DFT results

With rev-vdW-DF2, we obtain for Zr₄TaN₄ (0 0 1) (I4/m) (4.6 Å thick film) a density of states within about 0.2 eV of the Fermi level of 0.507 states/eV per atom. With HISS, we obtain for AgCu₅ (0 1 0) (Amm2) (3.9 Å thick film) a density of states within about 0.2 eV of the Fermi level of 0.220 states/eV per atom. With LDA, we obtain for In2Si2O7 (C2/m) a calculated widest gap near the Fermi level of 2.888 eV and a calculated gap between filled and empty levels of 2.888 eV. With DD-r²SCANH, we obtain for Mg₂Cd₃HgTe₆ (P4̄m2) a calculated widest gap near the Fermi level of 1.840 eV and a calculated gap between filled and empty levels of 1.840 eV. With r²SCAN, we obtain for neutral V_Ti (site 2 of 2) in Ti₆C₂NO₃ (C2/m) (relative to the pure elements, supercell of 36 atoms) a defect formation energy of 2.41 eV. With HSE06, we obtain for Mg₂SnSiP₄ (1 0 0) (I4̄) (5.8 Å thick film) an ionization energy of 5.25 eV. Calculations on Cl_Se in a sheet of TeSe₂ (site fraction 1/24) with PBEsol (remark: doubtful) yield an ionization energy of 5.29 eV. Calculations on a slab model of the (100) surface of Sc₂PdSi₂ (thickness t ≈ 13 Å (ordered-cell indices), Lu substitution at the outermost Sc sites) with PBEsol yield a mean distance to the nearest neighbour of 2.567 Å, a height between the outermost atoms of 11.69 Å and a distance from a replaced site to the nearest atom of the rest of the film of 2.861 Å.